Computed values

LAK on r2SCAN geometries predicts that ZnO:P (P63mc, [P] = 2.6×10²¹ cm⁻³, 6.25% of Zn sites) (dopants neutral and periodically arranged, cell fixed at undoped r2SCAN, Wyckoff site symmetry m, no SOC) (remark: not checked against measurements) has a calculated average position of the impurity-derived gap band with respect to the valence band top of 0.06 eV, a calculated lowest energy of the dopant-induced band in the gap, referenced to the top of the valence band of -0.14 eV, a calculated maximum energy of the in-gap impurity band (IB), referenced to Ev of 0.15 eV, an electron occupancy of the impurity band in the bandgap of 100 %, a weight of the in-gap impurity states on the P site of 24 % and a weight of the in-gap impurity band on the neighbors of P of 44 %.
LAK on r2SCAN geometries predicts that R3m InGaZnO₄ with 25% of the Ga atoms replaced by Sb (3.1×10²¹ cm⁻³) (periodically doped crystal, Ga and Zn segregated by layer, neutral dopants in a Cs configuration, cell held at the pristine r2SCAN size and shape, no spin-orbit interaction) (remark: not checked against measurements) has a calculated average position of the impurity-derived gap band with respect to the valence band top of 0.18 eV, a calculated lowest energy of the dopant-induced band in the gap, referenced to the top of the valence band of 0.03 eV, a calculated maximum energy of the in-gap impurity band (IB), referenced to Ev of 0.25 eV, an electron occupancy of the impurity band in the bandgap of 100 %, a weight of the in-gap impurity states on the Sb site of 25 % and a weight of the in-gap impurity band on the neighbors of Sb of 44 %.
TASK on r2SCAN geometries predicts that F-43m GaSb containing 5.5×10²⁰ cm⁻³ of O_Sb defects (3.12% of Sb sites) (q = 0 dopants in a periodic supercell, undoped-host r2SCAN+rVV10 lattice parameters, 3m site symmetry, scalar-relativistic) (remark: not checked against measurements; another form is close in energy, and other methods may prefer it; its carriers are neither clearly free nor bound) has a calculated average position of the impurity-derived gap band with respect to the valence band top of 0.77 eV, a calculated lowest energy of the dopant-induced band in the gap, referenced to the top of the valence band of 0.08 eV, a calculated maximum energy of the in-gap impurity band (IB), referenced to Ev of 1.00 eV, an electron occupancy of the impurity band in the bandgap of 50 %, a weight of the in-gap impurity states on the O site of 4 % and a weight of the in-gap impurity band on the neighbors of O of 28 %.
TASK on r2SCAN geometries predicts that MgZnO2 (Pmc21) with Ta on 6.25% of the Mg sites (1.3×10²¹ cm⁻³) (ordered alloy, periodic array of neutral dopants, at the undoped r2SCAN lattice, site symmetry 1, no spin-orbit coupling) (remark: not checked against measurements; another form is close in energy, and other methods may prefer it) has a calculated average position of the impurity-derived gap band with respect to the valence band top of 2.36 eV, a calculated lowest energy of the dopant-induced band in the gap, referenced to the top of the valence band of 2.21 eV, a calculated maximum energy of the in-gap impurity band (IB), referenced to Ev of 2.39 eV, an electron occupancy of the impurity band in the bandgap of 100 %, a weight of the in-gap impurity states on the Ta site of 32 % and a weight of the in-gap impurity band on the neighbors of Ta of 17 %.